La on the Hf sublattice paired with a missing O atom at the 180° ferroelectric domain wall on (100) in polar orthorhombic (Pca2₁) HfO₂, unreversed tetragonal mode, in-register polar layers, q = +1, pair at nonpolar parent positions (0.5, 0, 0.5) and (0.25, -0.25, 0.25), O site (CN = 3), ADW = 51 Å² per pair by PBEsol on r²SCAN+rVV10 geometries (remark: not checked against measurements; the defect changes its form as the wall passes; uncorrected for its images' field, which can attract the wall) → defect energy offset between the two domains, magnitude 0.790 eV
gaseous Si(SiCl3)Cl2, name: dichloro(trichlorosilyl)silicon by ωB97M-V//ωB97X-D3(BJ) (remark: not checked against measurements) → ionization energy without geometry relaxation 8.46 eV, vertical electron affinity EA_v 2.23 eV, AEA 3.23 eV, negative-ion vertical detachment energy 3.86 eV
the gas-phase abstraction Co(tmeda)Cl2 + H → Co(tmeda)Cl + HCl, tmeda: tetramethylethylenediamine by ωB97X-D3(BJ) → Δ‡S at 298 K and 1 bar (triplet path, vs. separated reactants) -100.9 J/(mol K), zero-point energy contribution to the activation enthalpy relative to the separated reactants on the triplet pathway 13.4 kJ mol⁻¹
amorphous HfO₂ with 6.7 OH per 100 Å² of surface, reaction O-H* + Hf(MeCp)2Me(OMe) → O-Hf(MeCp)2Me* + MeOH (Hf(MeCp)2Me(OMe) = methoxo(methyl)bis(methylcyclopentadienyl)hafnium) at a full inhibitor layer of (dimethylamino)trimethylsilane (bound by SiMe3(NMe2) + H* → SiC3H9* + C2H7N; 2.5 per nm²), less one molecule per cell,, supercell area of 1.19 nm² by optB88-vdW//r²SCAN+rVV10 (remark: not checked against measurements; one patch of a glass that a learned potential made) → ETS relative to the separated reactants 0.19 eV, energy barrier with respect to the adsorbed state 1.61 eV, shift of the transition-state energy by the inhibitor, inhibited less uninhibited surface, each at its best site 0.96 eV, energy change of reaction from isolated reactants to adsorbed products -0.85 eV, reaction energy including product desorption, relative to the separated reactants -0.04 eV
4H-SiC (P63mc), O on C's site, on the hexagonal site of C, net spin 0 μB at charge +2 and 1 μB at charge +1 by DFT (r2SCAN) (remark: such barriers missed their lab check, and real ones can be far lower) → hole capture barrier Eb (classical, CCD, initial charge state q = +1) 1.04 eV, Marcus hole-capture barrier, q = +1 0.66 eV
a-InGaZnO (In:Ga:Zn = 3:2:1), O atom (bonded to 2 Ga; 3.78 Å from the defect) at an O vacancy (charge 0; the missing O was bonded to 2 In, 1 Ga and 1 Zn; nearest metals Zn at 1.7 Å, Ga at 1.7 Å, In at 2.6 Å, In at 3.0 Å and In at 3.7 Å) by DFT (r2SCAN) (remark: not checked against measurements; a learned potential made the glass; with the core hole its sign may differ) → O 1s binding energy shift in the initial-state approximation, relative to the O mean in the pristine film 0.11 eV, initial-state chemical shift of the O 1s XPS binding energy from the same atom's defect-free value 0.12 eV
amorphous In-Ga oxide (In:Ga = 3:1), In atom (bonded to 5 O and 1 H; to 6 O without the defect; 1.94 Å from the defect) at an O vacancy holding one H (charge -1; as H on metal; the missing O was bonded to 1 In and 2 Ga; nearest metals Ga at 1.8 Å, In at 2.0 Å, Ga at 2.7 Å, Ga at 3.0 Å and Ga at 3.5 Å) by HSE06 on r²SCAN geometries (remark: such values missed their lab check, which had only other elements; a learned potential made the glass; it may ionize in a larger cell; metals trap two of the electrons, and in HSE06 such forms are almost never as stable as charge +1) → ¹¹⁵In quadrupolar coupling constant C_Q -126 MHz
dissociation of adsorbed SiClCH₂CHCH₂ into adsorbed SiCH₂CHCH₂ and Cl on the Ni/Si-terminated NiSi(111) surface by harmonic transition-state theory on rev-vdW-DF2 (remark: this method missed its lab check on barriers; the surface itself rearranges) → log₁₀ of the forward rate constant kf (s⁻¹) at 200 °C 10.0, log₁₀ of the forward rate constant kf (s⁻¹) at 300 °C 10.5, log₁₀ of the forward rate constant kf (s⁻¹) at 400 °C 10.8
amorphous Si₃N₄ with surface densities of 4.3 NH₂ and 4.3 NH per nm², RuO4 adsorbed on a full inhibitor layer of benzotriazole (bound by benzotriazole + NH2* → C6H4N3* + NH3; 3.4 per nm²), supercell area of 1.16 nm² by transition-state theory on r²SCAN+rVV10 (remark: not checked against measurements; one patch of a glass that a learned potential made; the slab has a lower form; with estimated vibrations) → Arrhenius activation energy for molecular desorption (250 °C) 0.62 eV, log10 of the attempt frequency for molecular desorption in s⁻¹ at 250 °C 15.4, log10(k_des/s⁻¹) for molecular desorption at 150 °C 8.0, log10(k_des/s⁻¹) for molecular desorption at 250 °C 9.4, log10(k_des/s⁻¹) for molecular desorption at 350 °C 10.4
interstitial F in the subsurface of Si-terminated CoSi₂(111), least strongly bound atom of the F adlayer (10.1 nm⁻², 5 per cell), lowest-energy site at a depth of up to 2.58 Å, other adatoms remaining on the surface by rev-vdW-DF2 (remark: this method missed its lab check on pure metals; the thin clean slab is slightly more stable with its upper planes slid; a whole plane shifted sideways, so it may depend on the slab's size; metastable, as a structure with a displaced host atom lies lower) → energy relative to adsorbed F 3.42 eV
adsorbate-free monoclinic ZrO₂(1̄11) surface, ordered monolayer of the thiol C10H5F17S (R-SH → RS* + H*, R = 1H,1H,2H,2H-perfluorodecyl, H* on a surface anion), 1-molecule cell, 2.25 molecules/nm² by optB88-vdW on rev-vdW-DF2 geometries (remark: this kind of calculation missed its lab check; such changes were mostly too negative) → work function change upon coating (vacuum level shift, no band bending) 0.58 eV
α-quartz SiO₂, diffusion of the S(O)-V(O) complex, path: the lowest for long-range travel along one line, charge 0 by DFT-PBEsol (remark: not checked against measurements) → migration barrier 4.43 eV
V_N in a monoclinic-HfO₂(001) stack between TiN(111) electrodes, 1.1 Å into the electrode, measured from interface 1, bonded to 6×Ti, 6.3×10¹³/cm² by hybrid DFT (HSE06) (remark: one site in one model; only its sign was checked against measurements) → change in n-type Schottky barrier height, ΔSBH_n (positive with rising EWF) 0.02 eV
W(110) (clean surface), reaction MoCl5 → MoCl4* + Cl* at a full inhibitor layer of butanethiol (bound by BuSH → C4H9* + S* + ½ H2; 2.7 per nm²), supercell area of 1.48 nm² by rev-vdW-DF2//r²SCAN+rVV10 (remark: not checked against measurements; its electronic state is in doubt; the inhibitors move aside, over an unknown barrier) → ETS relative to the separated reactants -3.97 eV, energy barrier with respect to the adsorbed state 0.29 eV, shift of the transition-state energy by the inhibitor, inhibited less uninhibited surface, each at its best site 2.17 eV
Ir(111), with a quarter layer of O in fcc hollows (2×2), O atom (bonded to S, and to Ir of the surface; one of 2 alike) of intact adsorbed SO2, coverage 0.98 per nm² by r²SCAN ΔSCF on r²SCAN+rVV10 geometries (remark: not checked against measurements; a bond of the surface opens) → ΔEB(O 1s) relative to S-bonded O in SO₂ gas with the surface's pre-adsorption work function added -3.74 eV, ΔBE_initial(O 1s) vs. O bonded to S in SO₂(g), with Φ of the adsorbate-free surface added -0.23 eV, final-state term of ΔBE(O 1s) vs. O bonded to S in gas-phase SO₂, after adding the work function Φ of the adsorbate-free surface -3.51 eV
AlRh (Pm3̄m), carbon interstitial migration, rate-limiting transition state for 3D diffusion, C with 4 Al and 2 Rh neighbors by DFT (r2SCAN) → partial charge on carbon from Bader analysis -1.80 e, V_Bader(C) 11.5 Å³
interstitially B-doped (131) twin boundary of C54-TiSi₂, 1.37 solute atoms nm⁻², cell setting with a shortest and c longest by LAK + Landauer transport (remark: the same calculation in r2SCAN missed its lab check on pure metals' clean boundaries; may not be converged) → impurity-induced excess boundary resistance (resistance × area) 0.050 fΩ m², area-specific resistance 1.96 fΩ m², ⟨R⟩, average electron reflection probability 55.2 %, area-normalized Landauer conductance 0.2816 ×10¹⁵ S/m²
Si, Hᵢ-Feᵢ, charge +1, Cs symmetry, local vibrational mode: the highest of 2, mainly a stretch of Si-H by RPBE at r²SCAN's lattice → harmonic mode frequency ω (64-site supercell, Brillouin zone sampled at one point) 1266 cm-1
Mg–Cs pair (neutral atoms, isolated), lowest-energy state found, classical scattering from the repulsive branch, as a function of c.m. collision energy by scalar-relativistic Hartree-Fock (remark: not checked against measurements) → momentum transfer cross-section σmt at a collision energy of 100 eV 4.43 Å², momentum transfer cross-section σmt at a collision energy of 300 eV 2.42 Å², momentum transfer cross-section σmt at a collision energy of 1000 eV 1.20 Å², momentum transfer cross-section σmt at a collision energy of 3000 eV 0.560 Å²
second transition state in the aqueous cleavage of the Si-Si bond of SiH(SiH3)2-SiH3 (a cluster model of silicon) by OH⁻, 3 further explicit waters, etchant at 1 mol/L, associative path; at this point: Si-Si breaks by B3LYP-D4/C-PCM → d(Si–Si) for the bond to the leaving group 2.778 angstrom, imaginary frequency magnitude 68 cm-1
Ru(0001) (clean surface), reaction FC6H4NH2 → C6H5FN* + H* (by C-H scission), supercell area of 1.01 nm² by rev-vdW-DF2//r²SCAN+rVV10 (remark: not checked against measurements) → energy change of reaction from isolated reactants to adsorbed products -2.61 eV
reaction W(C6H6)2* → W(cyclo[CCHCHCHCHCH])(C6H6)* + H* on Si-terminated tetragonal WSi2(112) by RPBE//rev-vdW-DF2 (remark: the barrier may be too low, as DFT didn't follow the whole path; the barrier may be far too high, as the path may not begin at the reactant's lowest pose; no saddle, as the path falls straight to the products) → peak energy of the proposed reaction pathway with respect to the adsorbed reactant 0.28 eV, apparent barrier along the proposed path, referenced to the gas-phase reactant 0.34 eV
atomic F adlayer on Si-terminated Mo₅Si₃(110), A = 1.01 nm² by rev-vdW-DF2 → Φ at 1.0 adsorbates per nm² 5.19 eV, mean Bader charge per adsorbate at 1.0 per nm² -0.87 e, Φ at 4.0 adsorbates per nm² 5.86 eV, mean Bader charge per adsorbate at 4.0 per nm² -0.81 e, Φ at 6.0 adsorbates per nm² 6.14 eV, mean Bader charge per adsorbate at 6.0 per nm² -0.79 e
Si dangling bond with three O neighbors and an added Cl atom near the polar 4H-SiC/SiO₂ interface, depth 4.6 Å from interface 1 into amorphous SiO₂, 4H-SiC Si face (0001) by DFT (r2SCAN) (remark: one site in one model; shallow levels aren't counted; a lower structure may be missing) → lowest-energy charge state throughout the 4H-SiC gap 0.00 e
gas-phase dissociative electron attachment e⁻ + Si(NH2)(NMe2)2 → Si(NMe2)2 + NH2⁻ by ωB97M-V//ωB97X-D3(BJ) (remark: not checked against measurements) → 0 K thermochemical limit for the reaction 1.73 eV
the reactant complex of the gas-phase abstraction Ir(EtCp)(chd) + OH → Ir(cyclo[C(CHCH3)CHCHCHCH])(chd) + H2O, doublet; chd: 1,3-cyclohexadiene by ωB97M-V//ωB97X-D3(BJ) (remark: not checked against measurements) → enthalpy change from the free reactants at 298 K -61.8 kJ mol⁻¹
hexagonal La₂O₃ (P3̄m1), hydrogen interstitial migration, path: the lowest for long-range travel within one plane, charge -1 by DFT-PBEsol (remark: not checked against measurements) → minimum eigenvalue of ΔPij = Pij(saddle) − ⟨Pij(ground state)⟩, averaged over orientations, P being the elastic dipole tensor (positive for expansion) -1.2 eV, intermediate principal component of the activation elastic dipole, saddle point minus orientation-averaged ground state (positive if it expands the crystal) 7.8 eV, highest principal value of the activation elastic dipole tensor (saddle point minus orientation-averaged ground state, positive for expansion) 11.9 eV
Te–Hg pair (neutral atoms, isolated), collision: head-on, energy: CM frame, electronic state: lowest found by scalar-relativistic LDA (remark: not checked against measurements) → minimum internuclear distance at a collision energy of 1000 eV 0.774 angstrom, minimum internuclear distance at a collision energy of 3000 eV 0.570 angstrom
W(110)/amorphous Al₂O₃/W(110) with an excess of 6.2 O atoms nm⁻², model's 34 Al atoms bonded to five O in the amorphous Al2O3 in a stack by PBEsol on r²SCAN geometries (remark: atoms' shifts narrowly missed their lab check; one small model of the interface; the stack has a lower, rebuilt form; the shift's zero is unsure by a few tenths of an eV; the frozen core made Al's shifts 12% off in test molecules) → mean Al 2p binding energy shift in the initial-state approximation, relative to the average binding energy in amorphous Al₂O₃ at 3–5.5 Å from the metal 0.07 eV, minimum initial-state Al 2p core-level shift relative to the mean line in amorphous Al₂O₃ 3 to 5.5 Å from the metal -0.40 eV, upper end of the range of initial-state Al 2p XPS shifts relative to the mean line 3 to 5.5 Å away from the metal in amorphous Al₂O₃ 0.92 eV
Sn substituting for S in free-standing monolayer 2H-MoS₂ by hybrid DFT (HSE06) (remark: a lower bound, as the guest's own compounds aren't counted; not checked against measurements) → E_f(q = 0), Mo-rich, μ_Sn = μ(α-Sn) 1.47 eV, E_f(q = 0), S-rich, μ_Sn = μ(α-Sn) 2.93 eV
amorphous In-Ga oxide (In:Ga = 1:2), O atom (bonded to 2 In and 1 Ga at 1.85 to 2.22 Å), defect-free, quenched sample 2 by HSE06 on r²SCAN geometries (remark: such values missed their lab check; a learned potential made the glass) → electric quadrupole coupling constant C_Q of the O-17 nucleus 6.19 MHz
GaInZnO₄ (R3m), Ge(Zn) center, modeled as ordered, q = +2 defects at 1E20/cm³, no phonon scattering by electrons or holes by HSE06 (partly with r²SCAN force constants) + T-matrix and Boltzmann transport (remark: the same calculation in r2SCAN missed its lab check on dopants that give free carriers; the defect's scattering is probably a little low; the real, disordered material conducts heat much less well) → phonon thermal conductivity normal to the c-axis at room temperature 23.4 W/(m·K), κL ∥ c at room temperature 16.1 W/(m·K)